cesium zinc indium phosphide CsZnInP2 (C2/m, monoclinic) | BEEF-vdW (remark: doubtful: it includes the strain energy of another functional's geometry) | ΔEf -0.33 eV per atom
Ge3SiC4 (Cm), (010) surface, 13.0 Å film | mBEEF (remark: doubtful: so small a gap may close between the k-points) | computed VBM–CBM gap 0.06 eV
In8P5As2Sb (Amm2, orthorhombic), Sb_In⁰ center (site 2 of 4), 32-atom cell, from the pure elements | GAM (remark: doubtful: it includes the strain energy of another functional's geometry) | energy of formation 1.39 eV
epsilon-Fe5Al8, Cr_Fe center (13-fold site), 1 in 10 | PBEsol+DMFT | maximum long-time d-shell magnetic moment in the paramagnetic phase 2.448 μB | maximum instantaneous local moment of a d shell 2.987 μB
gamma-pentaniobium trisilicide, K_Nb center (8-fold site), 1 in 20 | hybrid DFT (HSE06) | energy of substitution 7.01 eV
intermetallic ScAl2 (Cmmm, orthorhombic), H_i⁰ center, 72-atom cell, Al-rich | DFT (r2SCAN) | energy of formation 0.31 eV
Ra2TeF2 (100) (I4/mmm, tetragonal), 8.9 Å film | hybrid DFT (HSE06) | conduction band minimum below the vacuum level 1.59 eV
Al3B2As5 (11-20) (R3m, rhombohedral), 7.5 Å film | hybrid DFT (HSE06) | mean distance to the closest neighbouring atom 2.202 Å | film thickness (nucleus to nucleus) 6.656 Å | minimum nearest-neighbour distance 2.039 Å
cadmium zinc telluride CdZn3Te4 (P1, triclinic), V_Zn⁰ center (site 1 of 3), 32-atom cell, from the pure elements | WC (remark: doubtful: it includes the strain energy of another functional's geometry) | energy of formation 2.40 eV
intermetallic HfZrMoZn (P4mm, tetragonal), Nb_Zr center, 1 in 8 | PET-OMAD-S (machine-learned potential) | energy of substitution 0.19 eV
CoGeTe (Pbca, orthorhombic) | DFT (r2SCAN) | average volume per atom 17.8 Å^3/atom
Sr2OI2 (Ibam, orthorhombic), Te_I center, 1 in 12 | CAM-B3LYP (remark: doubtful) | computed largest gap near EF 4.234 eV